* interstitial H near the interface of orthorhombic Hf0.5Zr0.5O2(100) on amorphous SiO2, 6.4 Å into the amorphous SiO2 from interface 1, bonded to 1 O at charge +1, bonded to 1 Si at charge -1: HISS (remark: one site in one model; the H stays a proton, with its electrons on the stack's own atoms; its depth differs with its charge; the same calculation in HSE06 missed its lab check) effective correlation energy U (charge 0) -0.95 eV
* substitutional Si on the C site near the interface of SiO2 on the polar faces of 4H-SiC, model 3, 0.7 Å into the 4H-SiC from interface 1, the Si face, (0001), of 4H-SiC against SiO2, at a site bonded to 4 Si: HISS (remark: one site in one model; the same calculation in HSE06 missed its lab check) effective correlation energy U (charge +1) -0.38 eV